{"compound": "CrGe2Se3", "space_group": "Immm, #71", "method": "r2SCAN", "magnetic moment [μB per atom]": 0.67}